Crystal & Space group & Theory & Result \\
\hline
Co3Ir & Pmmn & DFT (r2SCAN) & plasma frequency 5.16 eV; rms Fermi velocity 4.02 ×10⁵ m/s; resistivity times mean free path 8.78 ×10⁻¹⁶ Ω m²; lowest plasma frequency 4.78 eV; highest plasma frequency 5.66 eV; resistivity times mean free path along best axis 6.75 ×10⁻¹⁶ Ω m² \\
CuPd4Se8 & F-43m & DFT (r2SCAN) & plasma frequency 2.58 eV; rms Fermi velocity 3.75 ×10⁵ m/s; resistivity times mean free path 28.1 ×10⁻¹⁶ Ω m² \\
BaAg5 & P6/mmm & DFT (r2SCAN) & plasma frequency 5.13 eV; rms Fermi velocity 6.25 ×10⁵ m/s; resistivity times mean free path 14.6 ×10⁻¹⁶ Ω m²; lowest plasma frequency 3.94 eV; highest plasma frequency 6.93 eV; resistivity times mean free path along best axis 8.93 ×10⁻¹⁶ Ω m² \\
Mn3Pd12In & P4/mmm & DFT (r2SCAN) & plasma frequency 4.71 eV; rms Fermi velocity 3.89 ×10⁵ m/s; resistivity times mean free path 10.6 ×10⁻¹⁶ Ω m²; lowest plasma frequency 4.31 eV; highest plasma frequency 4.90 eV; resistivity times mean free path along best axis 9.68 ×10⁻¹⁶ Ω m² \\
ordered Mg1.5Zn2.5Ga3 & Pmmn & DFT (r2SCAN) & plasma frequency 5.65 eV; rms Fermi velocity 8.99 ×10⁵ m/s; resistivity times mean free path 15.0 ×10⁻¹⁶ Ω m²; lowest plasma frequency 4.95 eV; highest plasma frequency 6.76 eV; resistivity times mean free path along best axis 11.2 ×10⁻¹⁶ Ω m² \\
SrPt2Ga2 & P4/nmm & DFT (r2SCAN) & plasma frequency 4.80 eV; rms Fermi velocity 6.16 ×10⁵ m/s; resistivity times mean free path 13.9 ×10⁻¹⁶ Ω m²; lowest plasma frequency 3.20 eV; highest plasma frequency 5.42 eV; resistivity times mean free path along best axis 10.7 ×10⁻¹⁶ Ω m² \\
ordered Zr0.5Ti0.5Au2 & P4/mmm & DFT (r2SCAN) & plasma frequency 2.34 eV; rms Fermi velocity 3.33 ×10⁵ m/s; resistivity times mean free path 32.4 ×10⁻¹⁶ Ω m²; lowest plasma frequency 1.50 eV; highest plasma frequency 2.67 eV; resistivity times mean free path along best axis 25.2 ×10⁻¹⁶ Ω m² \\
ordered CaAuIn1.5Al0.5 & Cm & DFT (r2SCAN) & plasma frequency 4.33 eV; rms Fermi velocity 7.47 ×10⁵ m/s; resistivity times mean free path 21.3 ×10⁻¹⁶ Ω m²; lowest plasma frequency 3.76 eV; highest plasma frequency 5.10 eV; resistivity times mean free path along best axis 16.0 ×10⁻¹⁶ Ω m² \\
Na2Pt3Ga & R-3m & DFT (r2SCAN) & plasma frequency 4.96 eV; rms Fermi velocity 6.95 ×10⁵ m/s; resistivity times mean free path 14.5 ×10⁻¹⁶ Ω m²; lowest plasma frequency 4.52 eV; highest plasma frequency 5.74 eV; resistivity times mean free path along best axis 10.9 ×10⁻¹⁶ Ω m² \\
Pd2Bi5 & C2/c & r2SCAN+rVV10 & plasma frequency 4.02 eV; rms Fermi velocity 5.88 ×10⁵ m/s; resistivity times mean free path 19.1 ×10⁻¹⁶ Ω m²; lowest plasma frequency 3.67 eV; highest plasma frequency 4.59 eV; resistivity times mean free path along best axis 15.6 ×10⁻¹⁶ Ω m² \\
Y2Pt9In & P4/mmm & DFT (r2SCAN) & plasma frequency 4.09 eV; rms Fermi velocity 3.76 ×10⁵ m/s; resistivity times mean free path 12.6 ×10⁻¹⁶ Ω m²; lowest plasma frequency 3.73 eV; highest plasma frequency 4.25 eV; resistivity times mean free path along best axis 11.6 ×10⁻¹⁶ Ω m² \\
La4Pd3Si & Pmm2 & DFT (r2SCAN) & plasma frequency 2.92 eV; rms Fermi velocity 3.50 ×10⁵ m/s; resistivity times mean free path 21.7 ×10⁻¹⁶ Ω m²; lowest plasma frequency 1.46 eV; highest plasma frequency 3.84 eV; resistivity times mean free path along best axis 13.8 ×10⁻¹⁶ Ω m² \\
Nb7Fe3B8 & P6/mmm & DFT (r2SCAN) & plasma frequency 2.65 eV; rms Fermi velocity 3.41 ×10⁵ m/s; resistivity times mean free path 25.2 ×10⁻¹⁶ Ω m²; lowest plasma frequency 2.59 eV; highest plasma frequency 2.68 eV; resistivity times mean free path along best axis 24.8 ×10⁻¹⁶ Ω m² \\
Zr3NiPtAuZn3 & P-6 & DFT (r2SCAN) & plasma frequency 3.32 eV; rms Fermi velocity 3.59 ×10⁵ m/s; resistivity times mean free path 17.1 ×10⁻¹⁶ Ω m²; lowest plasma frequency 2.22 eV; highest plasma frequency 4.82 eV; resistivity times mean free path along best axis 8.67 ×10⁻¹⁶ Ω m² \\
Sm5Ru2 & C2/c & DFT (r2SCAN) & plasma frequency 2.04 eV; rms Fermi velocity 2.33 ×10⁵ m/s; resistivity times mean free path 29.8 ×10⁻¹⁶ Ω m²; lowest plasma frequency 1.89 eV; highest plasma frequency 2.11 eV; resistivity times mean free path along best axis 28.1 ×10⁻¹⁶ Ω m² \\
Sr2NiSb2 & C2/m & r2SCAN+rVV10 & plasma frequency 2.25 eV; rms Fermi velocity 3.34 ×10⁵ m/s; resistivity times mean free path 36.1 ×10⁻¹⁶ Ω m²; lowest plasma frequency 0.93 eV; highest plasma frequency 3.36 eV; resistivity times mean free path along best axis 19.1 ×10⁻¹⁶ Ω m² \\
SrCaSn6 & P4/mmm & DFT (r2SCAN) & plasma frequency 4.54 eV; rms Fermi velocity 9.12 ×10⁵ m/s; resistivity times mean free path 23.6 ×10⁻¹⁶ Ω m²; lowest plasma frequency 4.53 eV; highest plasma frequency 4.55 eV; resistivity times mean free path along best axis 23.6 ×10⁻¹⁶ Ω m² \\
K3Ce3MnS8 & R-3m & r2SCAN+rVV10 & plasma frequency 0.19 eV; rms Fermi velocity 0.17 ×10⁵ m/s; resistivity times mean free path 310 ×10⁻¹⁶ Ω m²; lowest plasma frequency 0.06 eV; highest plasma frequency 0.22 eV; resistivity times mean free path along best axis 211 ×10⁻¹⁶ Ω m² \\
Pt9Cu3B5 & P-62m & DFT (r2SCAN) & plasma frequency 3.05 eV; rms Fermi velocity 4.75 ×10⁵ m/s; resistivity times mean free path 26.6 ×10⁻¹⁶ Ω m²; lowest plasma frequency 1.99 eV; highest plasma frequency 4.48 eV; resistivity times mean free path along best axis 12.1 ×10⁻¹⁶ Ω m² \\
SrAl8 & I4/mmm & DFT (r2SCAN) & plasma frequency 6.48 eV; rms Fermi velocity 9.14 ×10⁵ m/s; resistivity times mean free path 11.4 ×10⁻¹⁶ Ω m²; lowest plasma frequency 6.28 eV; highest plasma frequency 6.87 eV; resistivity times mean free path along best axis 10.5 ×10⁻¹⁶ Ω m² \\
Hf2CuP & P21/m & DFT (r2SCAN) & plasma frequency 4.02 eV; rms Fermi velocity 4.50 ×10⁵ m/s; resistivity times mean free path 14.2 ×10⁻¹⁶ Ω m²; lowest plasma frequency 2.49 eV; highest plasma frequency 5.62 eV; resistivity times mean free path along best axis 7.15 ×10⁻¹⁶ Ω m² \\
CuPdSe & C2/m & DFT (r2SCAN) & plasma frequency 3.84 eV; rms Fermi velocity 4.38 ×10⁵ m/s; resistivity times mean free path 15.2 ×10⁻¹⁶ Ω m²; lowest plasma frequency 3.11 eV; highest plasma frequency 4.37 eV; resistivity times mean free path along best axis 11.9 ×10⁻¹⁶ Ω m² \\
Ba2InGa2Sb4 & C2/m & r2SCAN+rVV10 & plasma frequency 2.86 eV; rms Fermi velocity 7.20 ×10⁵ m/s; resistivity times mean free path 44.8 ×10⁻¹⁶ Ω m²; lowest plasma frequency 2.00 eV; highest plasma frequency 3.53 eV; resistivity times mean free path along best axis 30.0 ×10⁻¹⁶ Ω m² \\
Ca3Ni4In2 & C2/m & DFT (r2SCAN) & plasma frequency 4.03 eV; rms Fermi velocity 4.34 ×10⁵ m/s; resistivity times mean free path 14.2 ×10⁻¹⁶ Ω m²; lowest plasma frequency 2.63 eV; highest plasma frequency 5.20 eV; resistivity times mean free path along best axis 9.22 ×10⁻¹⁶ Ω m² \\
Y8SnAs3Te4 & R-3m & r2SCAN+rVV10 & plasma frequency 3.68 eV; rms Fermi velocity 6.33 ×10⁵ m/s; resistivity times mean free path 24.1 ×10⁻¹⁶ Ω m²; lowest plasma frequency 3.13 eV; highest plasma frequency 3.92 eV; resistivity times mean free path along best axis 21.5 ×10⁻¹⁶ Ω m² \\
La2PdGa7 & P4mm & DFT (r2SCAN) & plasma frequency 3.17 eV; rms Fermi velocity 5.61 ×10⁵ m/s; resistivity times mean free path 30.5 ×10⁻¹⁶ Ω m²; lowest plasma frequency 2.14 eV; highest plasma frequency 3.58 eV; resistivity times mean free path along best axis 24.7 ×10⁻¹⁶ Ω m² \\
Ta2Cu & I4/mmm & DFT (r2SCAN) & plasma frequency 6.22 eV; rms Fermi velocity 5.75 ×10⁵ m/s; resistivity times mean free path 7.81 ×10⁻¹⁶ Ω m²; lowest plasma frequency 4.59 eV; highest plasma frequency 6.89 eV; resistivity times mean free path along best axis 6.28 ×10⁻¹⁶ Ω m² \\
Sc3RuAl2 & P4/mmm & DFT (r2SCAN) & plasma frequency 3.68 eV; rms Fermi velocity 5.53 ×10⁵ m/s; resistivity times mean free path 21.9 ×10⁻¹⁶ Ω m²; lowest plasma frequency 3.62 eV; highest plasma frequency 3.80 eV; resistivity times mean free path along best axis 21.7 ×10⁻¹⁶ Ω m² \\
LaIr2In5 & Immm & DFT (r2SCAN) & plasma frequency 4.27 eV; rms Fermi velocity 5.89 ×10⁵ m/s; resistivity times mean free path 17.2 ×10⁻¹⁶ Ω m²; lowest plasma frequency 3.79 eV; highest plasma frequency 4.55 eV; resistivity times mean free path along best axis 15.5 ×10⁻¹⁶ Ω m² \\
UPb & I41/amd & DFT (r2SCAN) & plasma frequency 2.86 eV; rms Fermi velocity 3.02 ×10⁵ m/s; resistivity times mean free path 19.6 ×10⁻¹⁶ Ω m²; lowest plasma frequency 2.71 eV; highest plasma frequency 3.15 eV; resistivity times mean free path along best axis 16.8 ×10⁻¹⁶ Ω m² \\
NiAl4 & C2/c & DFT (r2SCAN) & plasma frequency 3.90 eV; rms Fermi velocity 5.13 ×10⁵ m/s; resistivity times mean free path 18.4 ×10⁻¹⁶ Ω m²; lowest plasma frequency 3.44 eV; highest plasma frequency 4.35 eV; resistivity times mean free path along best axis 14.9 ×10⁻¹⁶ Ω m² \\
Rh4Zn3Sn & P4/mmm & DFT (r2SCAN) & plasma frequency 5.57 eV; rms Fermi velocity 7.43 ×10⁵ m/s; resistivity times mean free path 12.7 ×10⁻¹⁶ Ω m²; lowest plasma frequency 5.26 eV; highest plasma frequency 5.71 eV; resistivity times mean free path along best axis 12.3 ×10⁻¹⁶ Ω m² \\